First-principles data

Compound  Space group  Case  Theory  Remark  Result
CaFeOSe  Pnma  (013) surface, ending in O over Fe  DFT-r2SCAN  -  atom-projected moment m of the Fe atoms closest to the surface 3.03 μ_B
monoclinic Sr2PtSbO6(100) slab  C2/m, no. 12  terminated by Sr over O  DFT-r2SCAN  The ionisation energy lies outside the usual range, so it may be wrong  atom-projected moment m of the Pt atoms closest to the surface 0.38 μ_B
monoclinic Ga2V2O7(10-1) slab  C2/c, no. 15  terminated by 2 O over V (out of GaV), Ga (out of GaV) and O  r2SCAN+U  -  atom-projected moment m of the V atoms closest to the surface 0.72 μ_B
orthorhombic Co4Ni3(011) slab  Immm, no. 71  terminated by a half layer of Ni over Ni and Co  DFT-r2SCAN  -  atom-projected moment m of the Ni atoms closest to the surface 0.85 μ_B; atom-projected moment m of the Co atoms closest to the surface 2.06 μ_B
rhombohedral Li(O2)4(01-12) slab  R-3m, no. 166  terminated by 2 O over 2 O and Li  r2SCAN+rVV10  -  atom-projected moment m of the O atoms closest to the surface 0.55 μ_B
Ba2FeGe2O7  P-421m  (100) surface, ending in Ba over O and GeO  r2SCAN+U  -  atom-projected moment m of the Fe atoms closest to the surface 3.27 μ_B
orthorhombic Ca2MoO4(010) slab  Pbca, no. 61  terminated by O over Ca  r2SCAN+U  -  atom-projected moment m of the Mo atoms closest to the surface 0.89 μ_B
monoclinic Sr2PtIrO6(31-1) slab  C2/m, no. 12  terminated by O over O, O and Sr  DFT-r2SCAN  -  atom-projected moment m of the O atoms closest to the surface 0.21 μ_B; atom-projected moment m of the Ir atoms closest to the surface 0.75 μ_B
tetragonal UCoGa5(112) slab  P4/mmm, no. 123  terminated by 2 Ga over UCoGa  DFT-r2SCAN  -  atom-projected moment m of the Co atoms closest to the surface 1.08 μ_B; atom-projected moment m of the U atoms closest to the surface 2.43 μ_B
tetragonal W2MnB2(201) slab  P4/mbm, no. 127  terminated by B over W  DFT-r2SCAN  -  atom-projected moment m of the Mn atoms closest to the surface 2.97 μ_B
BiRuSbO6  P-31c  (10-10) surface, ending in Sb (out of RuSb) over half a plane of O, half a plane of O, Ru (out of RuSb) and Bi2O4  DFT-r2SCAN  -  atom-projected moment m of the Ru atoms closest to the surface 1.36 μ_B
Ag(AsF6)F  Pnma  (001) surface, ending in 2 F over F, As (out of AsF2), F, 2 F (out of AsF2) and F  DFT-r2SCAN  The electron affinity lies outside the usual range, so it may be wrong  atom-projected moment m of the Ag atoms closest to the surface 0.46 μ_B
orthorhombic Cr2ZrTaO8(010) slab  Cmmm, no. 65  terminated by 2 O over Cr2ZrTaO4  DFT-r2SCAN  -  atom-projected moment m of the Cr atoms closest to the surface 2.12 μ_B
RbCuPdF5  Imma  (011) surface, ending in half a plane of Cu over RbF2  DFT-r2SCAN  -  atom-projected moment m of the Cu atoms closest to the surface 0.33 μ_B
orthorhombic ScVO3(001) slab  Pnma, no. 62  terminated by O over 2 O and Sc  r2SCAN+U  -  atom-projected moment m of the V atoms closest to the surface 1.42 μ_B
AgCu3F6  C2/m  (20-1) surface, ending in 2 F over F, pattern: 2 of 2 that end so  DFT-r2SCAN  -  atom-projected moment m of the Cu atoms closest to the surface 0.53 μ_B